We ran ωB97M-V/SMD//B3LYP-D4 with no outer waters on aqueous [Ba(H2PO4)(H2O)8]⁺ (capped square antiprismatic, singlet, ligand bound by 1 phosphoryl O, protonated at phosphoryl O ×2; ligand, in any protonation state: phosphate) and found that its partial charge on Ba from IAO population analysis is 1.82 e, its q_IAO(H2PO4 ligand) is -0.85 e, its mean IAO fragment charge per aquo ligand is 0.00 e and its charge of the most positive hydrogen atom in the intrinsic atomic orbital basis is 0.433 e.